Computed values

At the r²SCAN+rVV10 level, HNEtMe adsorbed on Ru(0001), with a full layer of H in fcc hollows (molecular adsorption, coverage 0.99 nm⁻²) (remark: not checked against measurements) shows an Ead (negative values indicate attraction to the surface) of -0.65 eV.
According to HSE06-D3//r²SCAN+rVV10, benzene adsorbed on Si(100)-(2×1), with one OH and one H on each dimer, and every OH on the same side of the row (coverage 0.85 per nm², intact) (remark: not checked against measurements) has an Ead (negative values indicate attraction to the surface) of -0.45 eV.
At the RPBE//rev-vdW-DF2 level, MoO2Cl2 adsorbed on Mo(321) (remark: the same calculation in rev-vdW-DF2 missed its lab check; some starts fell apart, so it may be short-lived) shows an adsorption energy, with more negative values meaning stronger binding of -4.15 eV and a formation energy referenced to solid Mo and gas-phase HCl, H2O and H2 of -4.89 eV.
According to vdW-DF2, SiH(NMe2)3 adsorbed on bare θ-TaN(0001), ending in Ta (molecular adsorption, coverage 1.12 nm⁻²) (remark: the same calculation in r2SCAN+rVV10 missed its lab check; the surface is metastable, as it has a lower form; at best metastable, as a reacted form is lower in r2SCAN+rVV10) has an Ead (negative values indicate attraction to the surface) of -0.83 eV.